DFT results

| compound | symmetry | method | smallest first-neighbour distance of strontium [angstrom] | maximum first-shell Sr–neighbour separation r_max [angstrom] |
|---|---|---|---|---|
| monoclinic SrO₄ | C2/c, #15 | r²SCAN | 2.577 | 2.946 |